DFT (LDA) gives Ga2PtMgSr (Imm2, #44) (remark: doubtful: it includes the strain energy of another functional's geometry) an energy of formation of -0.63 eV/atom. rev-vdW-DF2 predicts that Cu3CaSr2O6 (C2/m, #12) (remark: doubtful: it includes the strain energy of another functional's geometry) has an energy of formation of -1.94 eV/atom.